DFT results

P42/nmc tetragonal ZrO2, Sb on 18.8% of cation sites, compensating O vacancies on 4.69% of O sites (zero pressure, one Zr26Sb6O61 SQS) was studied in r2SCAN (remark: not checked against measurements; the tetragonal cell is distorted, and is tetragonal only on average), where its shortest cell edge in the pseudocubic setting equals 5.153 Å, its b_pc (a_pc ≤ b_pc ≤ c_pc) equals 5.160 Å and its largest pseudocubic lattice parameter equals 5.265 Å. Reacted AlMe3 (split into C2H6Al (on O) and CH3 (on Si)) on non-crystalline SiO2 carrying 4.1 Si-CH3 terminations per nm² of surface (at a coverage of 0.69/nm²) was studied in r2SCAN on r2SCAN+rVV10 geometries (remark: one small patch, and a learned potential made the glass; other products may be lower), where its E_vac(with adsorbate) − E_vac(without adsorbate) equals -0.09 eV. gaseous AlMe(nBu) (name: butyl(methyl)aluminium) was studied in binary-encounter-Bethe (BEB) theory on Hartree-Fock orbitals with an ωB97M-V threshold (remark: not checked against measurements), where its k_ion (Maxwellian electrons, k_BT = 2 eV) equals 1.2e-15 m³/s, its k_ion (Maxwellian electrons, k_BT = 3 eV) equals 6.1e-15 m³/s, its k_ion (Maxwellian electrons, k_BT = 5 eV) equals 3e-14 m³/s and its k_ion (Maxwellian electrons, k_BT = 10 eV) equals 1.3e-13 m³/s. the gas-phase dissociation IrBr2⁻ → IrBr + Br⁻ was studied in ωB97M-V//ωB97X-D3(BJ) (remark: not checked against measurements), where its dissociation energy at 0 K equals 3.22 eV.